DFT results

Formula	Case	Theory	Remark	Result
amorphous InGaZnO4 with a low mass density of 4.75 g cm⁻³	O atom (bonded to 2 In and 1 Zn; 3.08 Å from the defect) at an O vacancy holding one H (charge +1; as H on metal; the missing O was bonded to 2 In and 1 Ga; nearest metals Ga at 1.7 Å, In at 2.0 Å, In at 2.4 Å, Ga at 3.3 Å and Zn at 3.8 Å)	r2SCAN	such values missed their lab check; a learned potential made the glass	nuclear quadrupole coupling constant C_Q of ¹⁷O 5.42 MHz; EFG asymmetry parameter η 0.53
amorphous 2:1:1 indium-gallium-zinc oxide	O atom (bonded to 4 In; 2.73 Å from the defect) at an O vacancy holding one H (charge -1; as H on metal; the missing O was bonded to 3 In and 1 Zn; nearest metals Zn at 1.8 Å, In at 2.2 Å, In at 2.7 Å, In at 2.8 Å and In at 3.4 Å)	HSE06 on r2SCAN geometries	such values missed their lab check; a learned potential made the glass; it may ionize in a larger cell; metals trap two of the electrons, and in HSE06 such forms are almost never as stable as charge +1	nuclear quadrupole coupling constant C_Q of ¹⁷O 4.60 MHz
amorphous In-Ga-Zn oxide (In:Ga:Zn = 1:2:1)	O atom (bonded to 1 In, 1 Ga and 1 Zn at 1.86 to 2.15 Å), defect-free, quenched sample 1	r2SCAN with semicore states	such values missed their lab check; a learned potential made the glass	nuclear quadrupole coupling constant C_Q of ¹⁷O 5.78 MHz
amorphous 1:3:2 indium-gallium-zinc oxide	O atom (bonded to 3 Ga; 3.63 Å from the defect) at interstitial H (charge -1; as a hydroxyl; nearest metals Zn at 2.4 Å, In at 2.7 Å, In at 2.8 Å, Ga at 2.8 Å and Ga at 3.0 Å)	LAK on r2SCAN geometries	such values missed their lab check; a learned potential made the glass; it may ionize in a larger cell; metals trap two of the electrons, and in HSE06 such forms are almost never as stable as charge +1	nuclear quadrupole coupling constant C_Q of ¹⁷O 3.55 MHz
amorphous 2:3:1 indium-gallium-zinc oxide	O atom (bonded to 1 In and 2 Ga; 2.56 Å from the defect) at interstitial H (charge +1; as a hydroxyl; nearest metals Ga at 2.4 Å, In at 2.6 Å, In at 2.9 Å, Zn at 3.0 Å and Ga at 3.1 Å)	HSE06 on r2SCAN geometries	such values missed their lab check; a learned potential made the glass; includes a lasting rearrangement of the glass	nuclear quadrupole coupling constant C_Q of ¹⁷O 5.43 MHz
amorphous 10:1:1 indium-gallium-zinc oxide	O atom (bonded to 2 In and 1 Ga; 3.79 Å from the defect) at interstitial H (charge -1; as a hydroxyl; nearest metals Zn at 2.3 Å, Ga at 2.4 Å, In at 2.6 Å, In at 2.6 Å and In at 2.9 Å)	LAK on r2SCAN geometries	such values missed their lab check; a learned potential made the glass; it may ionize in a larger cell; metals trap two of the electrons, and in HSE06 such forms are almost never as stable as charge +1; includes a lasting rearrangement of the glass	nuclear quadrupole coupling constant C_Q of ¹⁷O 5.54 MHz
amorphous 1:1:2 indium-gallium-zinc oxide	O atom (bonded to 2 Ga and 2 Zn; 3.34 Å from the defect) at interstitial H (charge -1; as H on metal; nearest metals Zn at 1.7 Å, In at 1.9 Å, Zn at 2.3 Å, Zn at 2.9 Å and Ga at 3.1 Å)	HSE06 on r2SCAN geometries	such values missed their lab check; a learned potential made the glass; usually not the lowest form at this charge; includes a lasting rearrangement of the glass	nuclear quadrupole coupling constant C_Q of ¹⁷O 2.70 MHz
non-crystalline In2O3	O atom (bonded to 3 In; 2.75 Å from the defect) at an O vacancy holding one H (charge -1; as H on metal; the missing O was bonded to 3 In; nearest metals In at 1.4 Å, In at 1.9 Å, In at 2.3 Å, In at 3.1 Å and In at 3.8 Å)	LAK on r2SCAN geometries	such values missed their lab check; a learned potential made the glass; metals trap two of the electrons, and in HSE06 such forms are almost never as stable as charge +1	nuclear quadrupole coupling constant C_Q of ¹⁷O 3.95 MHz
amorphous 4:2:3 indium-gallium-zinc oxide	O atom (bonded to 3 In; 1.78 Å from the defect) at interstitial H (charge +1; as a hydroxyl; nearest metals Zn at 2.3 Å, Zn at 2.4 Å, Zn at 2.8 Å, In at 2.9 Å and Zn at 2.9 Å)	r2SCAN	such values missed their lab check; a learned potential made the glass	nuclear quadrupole coupling constant C_Q of ¹⁷O 2.95 MHz; EFG asymmetry parameter η 0.69
In-Zn-O in the amorphous phase (In:Zn at. ratio 5:1)	O atom (bonded to 3 In; 2.98 Å from the defect) at an O vacancy holding one H (charge -1; as H on metal; the missing O was bonded to 3 In; nearest metals In at 1.9 Å, In at 2.0 Å, In at 2.4 Å, In at 2.7 Å and Zn at 4.0 Å)	LAK on r2SCAN geometries	such values missed their lab check; a learned potential made the glass; the structure isn't a minimum in HSE06; it may ionize in a larger cell; metals trap two of the electrons, and in HSE06 such forms are almost never as stable as charge +1; the sign means little, as η is near 1	nuclear quadrupole coupling constant C_Q of ¹⁷O -3.93 MHz
In-Zn-O in the amorphous phase (In:Zn at. ratio 1:5)	O atom (bonded to 2 In and 2 Zn at 2.01 to 2.27 Å), quenched structure 1, no defects	r2SCAN with semicore states	such values missed their lab check; a learned potential made the glass	nuclear quadrupole coupling constant C_Q of ¹⁷O -2.80 MHz
amorphous 1:3:6 indium-gallium-zinc oxide	O atom (bonded to 2 Ga and 1 Zn; to 3 Ga and 1 Zn without the defect; 2.16 Å from the defect) at an O vacancy (charge +2; the missing O was bonded to 1 Ga and 2 Zn; nearest metals Ga at 1.8 Å, Zn at 2.6 Å, Zn at 3.0 Å, Zn at 3.3 Å and Zn at 3.5 Å)	HSE06 on r2SCAN geometries	such values missed their lab check; a learned potential made the glass; includes a lasting rearrangement of the glass	nuclear quadrupole coupling constant C_Q of ¹⁷O 4.04 MHz
amorphous 1:4:1 indium-gallium-zinc oxide	O atom (bonded to 1 Ga and 2 Zn; 2.63 Å from the defect) at an O vacancy holding one H (charge -1; as H on metal; the missing O was bonded to 1 In and 2 Ga; nearest metals Ga at 1.5 Å, In at 1.6 Å, Ga at 2.3 Å, Ga at 3.3 Å and Zn at 3.6 Å)	LAK on r2SCAN geometries	such values missed their lab check; a learned potential made the glass; metals trap two of the electrons, and in HSE06 such forms are almost never as stable as charge +1	nuclear quadrupole coupling constant C_Q of ¹⁷O 5.47 MHz
amorphous 5:1:6 indium-gallium-zinc oxide	O atom (bonded to 1 In and 3 Zn; 3.05 Å from the defect) at interstitial H (charge +1; as a hydroxyl; nearest metals Zn at 2.5 Å, Zn at 2.6 Å, In at 2.7 Å, In at 3.0 Å and Zn at 3.3 Å)	r2SCAN	such values missed their lab check; a learned potential made the glass; the sign means little, as η is near 1	nuclear quadrupole coupling constant C_Q of ¹⁷O 1.21 MHz; EFG asymmetry parameter η 0.96
amorphous In-Zn oxide (In:Zn = 1:1)	O atom (bonded to 2 In and 1 Zn; 3.42 Å from the defect) at interstitial H (charge +1; as a hydroxyl; nearest metals Zn at 2.5 Å, Zn at 2.6 Å, Zn at 2.6 Å, Zn at 2.7 Å and Zn at 2.7 Å)	HSE06 on r2SCAN geometries	such values missed their lab check; a learned potential made the glass; the structure isn't a minimum in HSE06; includes a lasting rearrangement of the glass	nuclear quadrupole coupling constant C_Q of ¹⁷O 4.65 MHz
amorphous In-Ga oxide (In:Ga = 3:1)	O atom (bonded to 2 In and 1 Ga; 3.32 Å from the defect) at an O vacancy holding one H (charge +1; as H on metal; the missing O was bonded to 3 In and 1 Ga; nearest metals Ga at 1.8 Å, In at 2.3 Å, In at 2.4 Å, In at 2.8 Å and In at 3.7 Å)	LAK on r2SCAN geometries	such values missed their lab check; a learned potential made the glass	nuclear quadrupole coupling constant C_Q of ¹⁷O 4.97 MHz
amorphous 1:1:4 indium-gallium-zinc oxide	O atom (bonded to 1 Ga and 3 Zn; 2.84 Å from the defect) at an O vacancy (charge +2; the missing O was bonded to 1 In, 1 Ga and 2 Zn; nearest metals Ga at 2.0 Å, Zn at 2.1 Å, Zn at 2.6 Å, In at 2.7 Å and Zn at 3.2 Å)	HSE06 on r2SCAN geometries	such values missed their lab check; a learned potential made the glass; includes a lasting rearrangement of the glass	nuclear quadrupole coupling constant C_Q of ¹⁷O 3.65 MHz
In-Ga-O in the amorphous phase (In:Ga at. ratio 1:1)	O atom (bonded to 2 In and 1 Ga at 1.84 to 2.25 Å), quenched structure 4, no defects	LAK on r2SCAN geometries	such values missed their lab check; a learned potential made the glass	nuclear quadrupole coupling constant C_Q of ¹⁷O 5.18 MHz
amorphous In-Ga-Zn oxide (In:Ga:Zn = 2:1:3)	O atom (bonded to 3 In and 1 Ga; 3.51 Å from the defect) at an O vacancy (charge +2; the missing O was bonded to 1 In and 2 Zn; nearest metals Zn at 2.2 Å, Zn at 2.3 Å, In at 2.4 Å, Zn at 3.1 Å and In at 3.1 Å)	LAK on r2SCAN geometries	such values missed their lab check; a learned potential made the glass	nuclear quadrupole coupling constant C_Q of ¹⁷O -2.56 MHz
In-Zn-O in the amorphous phase (In:Zn at. ratio 1:2)	O atom (bonded to 1 In and 3 Zn; 3.67 Å from the defect) at an O vacancy (charge +2; the missing O was bonded to 3 In and 2 Zn; nearest metals Zn at 2.2 Å, In at 2.4 Å, In at 2.4 Å, Zn at 2.4 Å and In at 2.6 Å)	r2SCAN	such values missed their lab check; a learned potential made the glass	nuclear quadrupole coupling constant C_Q of ¹⁷O 2.18 MHz; EFG asymmetry parameter η 0.88
amorphous 2:1:2 indium-gallium-zinc oxide	O atom (bonded to 1 Ga and 3 Zn at 1.91 to 2.05 Å), quenched structure 2, no defects	r2SCAN	such values missed their lab check; a learned potential made the glass	nuclear quadrupole coupling constant C_Q of ¹⁷O -1.33 MHz; EFG asymmetry parameter η 0.24
amorphous 4:1:1 indium-gallium-zinc oxide	O atom (bonded to 4 In at 2.14 to 2.34 Å), quenched structure 4, no defects	HSE06 on r2SCAN geometries	such values missed their lab check; a learned potential made the glass	nuclear quadrupole coupling constant C_Q of ¹⁷O -2.68 MHz